Computed values

Q: What does SevenNet-0 (machine-learned potential) give for Mo2Pd5Ir [Amm2] (+2.25% shear strain between [100] and [001])?
A: The lowest optical phonon frequency at Γ (imaginary shown as negative) is 62.84 cm-1.

Q: What does r2SCAN meta-GGA give for ScBN$_2$ [R3m]?
A: The lowest optical phonon frequency at Γ (imaginary shown as negative) is -125.7 cm-1, the mean clamped-ion dielectric constant is 6.805, the static refractive index n(0) averaged over directions is 2.609 and the double refraction (n$_e$ − n$_o$) is -0.112.

Q: What does SG4 give for CuPN$_2$ [I$\bar{4}$2d] (uniaxial strain ε = +0.75% along [110])?
A: The ΔE vs. the undeformed cell is 0.410 meV/atom and the axial stress under uniaxial loading (tensile positive) is 2.017 GPa.

Q: What does SevenNet-0 (machine-learned potential) give for Hf$_3$C$_2$N [P$\bar{3}$m1]?
A: The single-crystal elastic constant C44 is 145.8 GPa, the ν$_{VRH}$ is 0.280, the v$_L$ (polycrystal) is 5.786 km s⁻¹, the aggregate shear-wave velocity V$_S$ is 3.198 km s⁻¹ and the elastic Debye temperature θ$_D$ is 459.8 K.

Task: estimate the RS-DDH result for Rb$_5$NaH$_6$ [P$\bar{6}$2m].
Answer: calculated bandgap 5.04 eV

Q: What does TASK give for Mn$_2$Hg$_2$STe$_3$ [R3m]?
A: The magnetic moment per atom is 1.25 μ_B/atom.

Q: What does GGA-PBEsol give for NiAs-type titanium monoselenide (+1% isotropic strain within the (11$\bar{2}$0) plane)?
A: The lowest optical phonon frequency at Γ (imaginary shown as negative) is 170.2 cm-1.

Q: What does r2SCAN meta-GGA give for CaZrN$_2$ [R$\bar{3}$m] (+1% isotropic strain within the (0001) plane)?
A: The lattice constant a is 3.347 angstrom, the cell length c is 16.75 angstrom, the ρ is 4.884 g/cc, the mean nearest-neighbour distance is 2.330 angstrom, the minimum first-shell coordination distance d$_{min}$ of Ca is 2.508 angstrom and the maximum distance from Ca to its first-shell neighbors is 2.508 angstrom.

Task: estimate the MACE-MPA-0 (machine-learned potential) result for Mo$_4$AlC$_2$As [P$\bar{6}$m2].
Answer: ΔH$_f$ -0.17 eV/atom

Task: estimate the HSE06 hybrid DFT result for Co$_3$Si [Pm$\bar{3}$m].
Answer: magnetic moment per atom 1.29 μ_B/atom

Task: estimate the HSE06 hybrid DFT result for CoNiAgIr [Pmm2].
Answer: density of states within about 0.2 eV of the Fermi energy 0.329 states/eV per atom, spin polarization around the Fermi energy -17.06 % and largest atomic spin magnetic moment 2.355 Bohr magnetons

Task: estimate the GGA-PBEsol result for NdIr2 [Fd-3m].
Answer: magnetic moment per atom 0.99 μ_B/atom
In the lab, it shows a saturation moment per atom of 0.533 μB (MgCu2 type, 0 K).

Task: estimate the DFT-LDA result for CaAgSeBr [R-3m] (remark: without LO-TO splitting).
Answer: highest optical phonon frequency at Γ 248 cm-1

Task: estimate the BEEF-vdW result for Zr$_3$Ti$_2$Zn [P4/mmm].
Answer: cell volume per atom 19.9 A^3/atom

Task: estimate the r2SCAN meta-GGA result for CdZnGeSe$_4$ [I$\bar{4}$] (uniaxial strain ε = -1.2% along [100]).
Answer: cell length c 11.78 angstrom, ρ 5.239 g/cc, mean nearest-neighbour distance 2.434 angstrom, minimum first-shell coordination distance d$_{min}$ of Se 2.381 angstrom, maximum distance from Se to its first-shell neighbors 2.642 angstrom and mean strain normal to the load axis 0.506 %

Q: What does r2SCAN meta-GGA give for magnesium metasilicate (MgSiO$_3$) [C2/m]?
A: The calculated smallest valence-to-conduction band gap at the same k-point is 5.782 eV.
In experiments on MgSiO3 (enstatite, Pbca), the band gap is 8.8 eV (300 K, normal-incidence specular reflectance).

Q: What does PET-OMAD-S (machine-learned potential) give for In$_5$AsSb$_4$ [I$\bar{4}$m2]?
A: The incompressibility is 43 GPa.

Q: What does r2SCAN meta-GGA give for CuAlGaS$_3$Br [Cm]?
A: The Ga–neighbour distance averaged over the 4 closest atoms is 2.299 angstrom and the Al–neighbour distance averaged over the 4 closest atoms is 2.284 angstrom.

Task: estimate the WC result for diyttrium carbide (Y$_2$C) [P6$_3$/mmc] (remark: doubtful: it includes the strain energy of another functional's geometry).
Answer: ΔH$_f$ -0.31 eV/atom

Q: What does rev-vdW-DF2 give for W$_3$Te$_2$S$_4$ [P1]?
A: The average electron effective mass is 0.69 m_0.

Q: What does GGA-PBEsol give for MgCdZnTeSe$_2$ [C2]?
A: The ΔH$_f$ is -0.70 eV/atom.

Task: estimate the SevenNet-0 (machine-learned potential) result for ScIr$_2$NiB [P4/mmm].
Answer: single-crystal elastic constant C44 10.91 GPa, ν$_{VRH}$ 0.403, v$_L$ (polycrystal) 4.443 km s⁻¹, aggregate shear-wave velocity V$_S$ 1.788 km s⁻¹ and elastic Debye temperature θ$_D$ 250.4 K

Task: estimate the MACE-MPA-0 (machine-learned potential) result for Y$_2$MnRe$_3$Al$_4$C$_2$ [Fmmm].
Answer: VRH shear modulus G 72.25 GPa, Young's modulus (Voigt–Reuss–Hill average) 189.9 GPa, ν$_{VRH}$ 0.314, v$_L$ (polycrystal) 5.675 km s⁻¹, aggregate shear-wave velocity V$_S$ 2.952 km s⁻¹ and elastic Debye temperature θ$_D$ 395.2 K

Task: estimate the GGA-PBEsol result for InAl$_3$Sb$_2$As$_2$ [Cm].
Answer: cell volume per atom 27.1 A^3/atom

Task: estimate the r2SCAN meta-GGA result for CaLaCu$_2$As$_2$ [P$\bar{3}$m1].
Answer: density of states within about 0.2 eV of the Fermi energy 0.313 states/eV per atom

Q: What does PET-MAD-S 1.6 (machine-learned potential) give for BeCdSeTe [Pmm2]?
A: The cell volume per atom is 25.4 A^3/atom.

Task: estimate the MACE-MPA-0 (machine-learned potential) result for Mg$_2$TaPt$_3$ [P4/mmm].
Answer: lowest optical phonon frequency at Γ (imaginary shown as negative) 58.20 cm-1

Q: What does r2SCAN meta-GGA give for Sn$_8$SSe$_6$Te [Cmmm]?
A: The ΔH$_f$ is -0.38 eV/atom.

Q: What does HSE06 hybrid DFT give for NiAlP [F-43m]?
A: The calculated bandgap is 0.00 eV.

Q: What does HSE06 hybrid DFT give for KNaCuAs [Ama2]?
A: The ρ is 3.316 g/cc, the mean nearest-neighbour distance is 2.779 angstrom, the lattice constant a is 5.662 angstrom, the length of lattice vector b is 7.456 angstrom, the cell length c is 9.515 angstrom and the Na–neighbour distance averaged over the 15 closest atoms is 3.530 angstrom.

Task: estimate the r2SCAN meta-GGA result for MgAlGaO$_4$ [Imma].
Answer: ΔH$_f$ -2.81 eV/atom

Task: estimate the PBEsol+D3(BJ)-ATM result for CsVF$_3$ [Pm$\bar{3}$m].
Answer: magnetic moment per atom 0.00 μ_B/atom